SnTiS2Se2 in Imm2, No. 44, (110) facet, 5.1 Å film by optB88-vdW (remark: doubtful: it includes the strain energy of another functional's geometry) -> surface energy 0.41 J/m²
YScN2 (yttrium scandium nitride) in I41/amd, No. 141, (001) facet, 11.6 Å film by HISS -> theoretical smallest direct gap 1.641 eV
CsSbF4 in C2, No. 5 by mBEEF (remark: doubtful) -> hole mass (harmonic mean over directions) 5.327 m_e
RbScO2 (rubidium scandium oxide) in I-42d, No. 122, (110) facet, 8.4 Å film by HISS -> electron affinity 1.15 eV